Computed values

the gas-phase ion-pair formation e⁻ + Zn(OH)(acac) → Zn(OH)⁺ + acac⁻ + e⁻ (acac: acetylacetonato) was studied in PBE0-D3(BJ)//ωB97X-D3(BJ) (remark: not checked against measurements), where its thermochemical threshold E_th(0 K) equals 10.03 eV.
Within r²SCAN-D4//ωB97X-D3(BJ), the gas-phase dissociative ionization e⁻ + Si(NH2)(OMe)3 → Si(NH2)(OMe)2 + OCH3⁺ (rearranged) + 2 e⁻ (remark: not checked against measurements) is found to have a thermochemical threshold E_th(0 K) of 12.36 eV.
the electron-induced dipolar dissociation of gaseous NbCl2 into Cl⁻ and NbCl⁺ was studied in CCSD(T)//ωB97X-D3(BJ) (remark: not checked against measurements), where its thermochemical threshold E_th(0 K) equals 8.74 eV.
the gas-phase dissociative ionization e⁻ + SnMe2(tBu) → SnMe2 + tBu⁺ + 2 e⁻ was studied in B2GP-PLYP-D3(BJ)//ωB97X-D3(BJ) (remark: not checked against measurements), where its thermochemical threshold E_th(0 K) equals 7.99 eV.